Task: estimate the r²SCAN, with a whole hole result for K₂OsO₂Cl₄ (I4/mmm) (element: O, hole: whole).
Answer: first-inflection energy of the oxygen K absorption edge with a full 1s core hole 529.2 eV, full-core-hole first-peak position in O 1s XAS 529.6 eV, O K-edge XANES first-peak cross section (full core hole) 2.668 Mb and position of the oxygen K-edge absorption maximum in the full core-hole (FCH) approximation 529.6 eV